Computed values

- methylated amorphous SiO2 (a model of SiOCH), with 2.8 Si-CH3 and 1.4 OH per nm², reaction O-H* + BCl3 → O-BCl2* + HCl, 1.45 nm² cell, gas at 10 Pa: transition-state theory on HSE06-D3(BJ)//r²SCAN+rVV10 (remark: r2SCAN+rVV10 missed its lab check on sticking probabilities; one patch of a glass that a learned potential made; the slab may have a lower form) Arrhenius activation energy for reaction from the adsorbed state (250 °C) 0.51 eV, log10 k_fwd (k_fwd in s⁻¹, adsorbed reactant) at 250 °C 8.1, log10 kr (reverse reaction, kr in s⁻¹) at 250 °C 2.3, log10 of the reaction probability at 250 °C -4.9